Computed values

r²SCAN on HSE06 geometries predicts that the Ca–Sc complex (Ca(Ga)–Sc(Ga)) in α-GaN (charge 0, spin 1/2, about C1 symmetry, nucleus: Sc with 4 N at 2.01 to 2.08 Å, part of the defect, 4.9 Å from the atom with the most spin) (remark: not checked against measurements) has a quadrupole coupling eQVzz/h of ⁴⁵Sc of 8.95 MHz.
r²SCAN+rVV10//rev-vdW-DF2 gives the reaction Co(EtCp)2* → Co(EtCp)* + (EtCp)* on Si-terminated CoSi2(111) precovered with 16.1 Si per nm² (slab area 1.49 × 10⁻¹⁴ cm² per cell) (remark: the same calculation in rev-vdW-DF2 missed its lab check on clean surfaces' barriers; DFT didn't follow the whole path) an activation barrier from the adsorbed reactant of 1.69 eV and an energy of the transition state relative to the gas-phase reactant of -0.06 eV.
r²SCAN+rVV10 predicts that the reaction GeH3C4H9(g) → GeH2C4H9* + H* (dissociative adsorption) at neighbouring atoms of two dimers in one row (bare Si and bare Si) on Si(001)-(2×1) with all other surface sites capped by H (slab model with a 2.36 nm² lateral cell) (remark: the saddle may be that of another motion) has a zero-point correction to the activation barrier (from the adsorbed state) of -0.04 eV and a zero-point correction to the transition-state energy (relative to the separated reactants) of -0.04 eV.
DD-RSH-CAM predicts that substitutional Y on the In site (Y(In)) in ordered In₀.₅Al₀.₅P [P4̄m2] has an only stable charge of 0.00 e.
DFT (r2SCAN) gives selenium-doped GaAlAs₂ (P-4m2) containing 3.4×10²⁰ cm⁻³ of substitutional Se_As (1.56% of that sublattice) (ordered alloy, periodically repeated neutral dopants, lattice constants fixed at the undoped r2SCAN values, no SOC) (remark: not checked against measurements) a shift on doping of the lowest level into which the conduction band edge splits of -0.089 eV, a spectral weight of the lowest level into which the conduction band edge splits of 39 %, a shift on doping of the second-lowest level into which the conduction band edge splits of -0.023 eV, a spectral weight of the second-lowest level into which the conduction band edge splits of 50 %, a shift on doping of the third-lowest level into which the conduction band edge splits of 0.040 eV and a spectral weight of the third-lowest level into which the conduction band edge splits of 9 %.
r²SCAN+rVV10 predicts that the reaction C=C + HBr → C(Br)-CH of one molecule with one C=C bond in a-C:H (36 at.% H, C₉₆H₅₄) (at one 1.37 Å bond picked for a low product, with the attacked C bonded to 1 H and 2 C, and the double bond's other C to 3 C at angles of 108° and 127° to the bond) (remark: the glass is a bond-switching model) has a zero-point correction to the reaction energy (from the free gas and the empty glass) of 0.20 eV.
hybrid DFT (HSE06) gives the P_C–H complex near the interface between SiO₂ and the polar faces of 4H-SiC (3.8 Å from the SiO₂/4H-SiC(0001) Si-face interface (interface 1), on the 4H-SiC side) (remark: one site in one model; the passivant doesn't stay bonded at the defect; this method missed its lab check) a transition level above valence band of 4H-SiC (+2/0) of 1.35 eV.
hybrid DFT (HSE06) predicts that the Si–Ti complex (Si(Hf)–Ti(Hf)) in monoclinic HfO₂ (lowest-energy configuration for each charge state) (remark: the spin is unsure; not checked against measurements) has a relaxation volume (charge -2, Fermi level at the valence band top) of 2.8 Å³, a relaxation volume (charge -2, Fermi level at the conduction band bottom) of 2.7 Å³, a slope of the formation energy with tensile biaxial strain in the (001) plane (charge -2, Fermi level at the valence band top) of -50 meV/% and a slope of the formation energy with tensile strain under uniaxial stress along [100] (charge -2, Fermi level at the valence band top) of -111 meV/%.
DFT (r2SCAN) predicts that substitutional Au on the Mg site (Au(Mg)) in rock salt MgO (N↑ − N↓ equivalent to 1 μB at q = +2 and 2 μB at q = +1) (remark: the spin is unsure; the carrier changes its orbital on the way; such barriers missed their lab check, and real ones can be far lower) has a classical capture barrier from the configuration-coordinate curves (electron capture at charge +2) of 1.91 eV and a Marcus capture barrier (hole capture at charge +1) of 0.08 eV.
r²SCAN+rVV10 on r²SCAN geometries predicts that cleavage through a sheet of Cu on Rh sites in the (111) plane of Rh [Fm-3m] (4.0 Cu per nm² or 1 per 4 primitive cells of the plane, neutral cell, cut between atomic planes 2.19 Å apart) (remark: the same calculation in r2SCAN missed its lab check; r2SCAN probably overstates the clean faces' magnetism) has a change in the relaxed work of separation per Cu atom (its segregation energy from the crystal to the new surface, negative if it embrittles) of -0.33 eV and a relative change in the relaxed work of separation (from the pure crystal's) of -4.0 %.
r²SCAN ΔSCF on r²SCAN+rVV10 geometries predicts that a surface Zr atom (bonded to 6 O, and to N of the adsorbate; 1.1 Å below the adsorbate-free surface's top heavy atom) beside intact adsorbed HNMe2 on bare monoclinic ZrO2(-111) (coverage 0.75 per nm²) (remark: its lab check passed, but had no case like this; less sure for a transition metal in a compound) has a core-level Zr 3d5/2 binding-energy shift (relative to the substrate's own line) of 0.11 eV, an initial-state part of the Zr 3d5/2 shift (relative to the substrate's own line) of 0.09 eV and a final-state (screening) part of the Zr 3d5/2 shift (relative to the substrate's own line) of 0.02 eV.
RPBE gives NiSi₂(111)/TiN(111) coincidence interface with Si and Ti terminations respectively, Al on a Si site (solute coverage 1 atom per 0.88 nm², 7:12 coincidence cell, 10.9° rotation, TiN strained -2.8% and -2.8%) (remark: not checked against measurements; an idealized interface, with no sites tried inside the TiN) a segregation energy from a substitutional site in bulk NiSi2 (negative if bound) (most stable site) of 0.12 eV.